DFT results

Cs2CdCl4 (space group Cmcm)
functional: PBE
net magnetization: 0.00 μB per atom

GdAlWO6 (space group Pna2_1)
functional: r²SCAN+U
net magnetization: 0.00 μB per atom

Cs2Co2O5 (space group I2_13)
functional: r²SCAN+U
V/N: 20.1 Å³ per atom

EuHfN2 (space group R-3m)
functional: r2SCAN
formation energy from the elements: -1.76 eV/atom